We ran rMS-RPBEl on Ba3AlO (space group Pm-3m, #221) and found that its D(E) averaged from about 0.2 eV below to about 0.2 eV above EF is 0.996 states/eV per atom. We ran HSE06 hybrid DFT on TiPdNiIn (space group F-43m) and found that its D(E) averaged from about 0.2 eV below to about 0.2 eV above EF is 0.632 states/eV per atom, its average Fermi velocity is 4.050 10⁵ m/s, its polycrystalline shear modulus in the Voigt-Reuss-Hill approximation is 37.56 GPa, its E_VRH is 104.5 GPa, its C11 is 184.2 GPa and its C12 is 146.1 GPa. When CrC (space group Fm-3m) is calculated with revTPSS, the D(E) averaged from about 0.2 eV below to about 0.2 eV above EF is 0.810 states/eV per atom, the average Fermi velocity is 2.442 10⁵ m/s, the spin polarisation near the Fermi level is 61.88 % and the max. atomic spin moment ms is 1.815 μ_B. When RuNi (space group P-3m1, #164) is calculated with DFT-LDA, the D(E) averaged from about 0.2 eV below to about 0.2 eV above EF is 1.397 states/eV per atom and the average Fermi velocity is 2.843 10⁵ m/s. We ran MS2 on Zr2TiAu (space group P4/mmm, #123) (+1.6% biaxial strain in the (100) plane) and found that its D(E) averaged from about 0.2 eV below to about 0.2 eV above EF is 0.877 states/eV per atom. We ran AM05 on In3BPSb3 (space group R3m) and found that its D(E) averaged from about 0.2 eV below to about 0.2 eV above EF is 0.086 states/eV per atom. We ran r2SCAN meta-GGA on SrGaN (space group P4/nmm, #129) (-1% uniaxial strain along [100]) and found that its D(E) averaged from about 0.2 eV below to about 0.2 eV above EF is 0.165 states/eV per atom, its energy difference ΔE with respect to the unstrained lattice is 0.516 meV/atom and its σ (uniaxial, tension positive) is -0.909 GPa. We ran HSE06 hybrid DFT on ZrPt2S2Te4 (space group P3m1, #156) (at 1 GPa) and found that its D(E) averaged from about 0.2 eV below to about 0.2 eV above EF is 0.237 states/eV per atom. When Au2GeSe3 (space group Imm2, #44) is calculated with DFT-LDA, the D(E) averaged from about 0.2 eV below to about 0.2 eV above EF is 0.279 states/eV per atom. We ran optB88-vdW on YPO2F2 (space group P-4m2, #115) and found that its D(E) averaged from about 0.2 eV below to about 0.2 eV above EF is 0.129 states/eV per atom. When Sr3MgIn2 (space group P4/mmm, #123) is calculated with SG4, the D(E) averaged from about 0.2 eV below to about 0.2 eV above EF is 0.663 states/eV per atom. We ran HSE06 hybrid DFT on Sr2IrCu (space group R3m, #160) and found that its D(E) averaged from about 0.2 eV below to about 0.2 eV above EF is 0.528 states/eV per atom and its average Fermi velocity is 2.501 10⁵ m/s.